DFT results

Within r2SCAN meta-GGA, Fe₂O₃H₃Cl [#166] is found to have a calculated density of 3.29 g/cc, a decomposition energy ΔE_d (compound minus competing phases) of 42 meV per atom and a cohesive energy (E_coh) of 4.06 eV atom⁻¹. HAsO₃ [#2] was studied in r²SCAN+rVV10, where its calculated density equals 4.46 g/cc and its cohesive energy (E_coh) equals 3.99 eV atom⁻¹.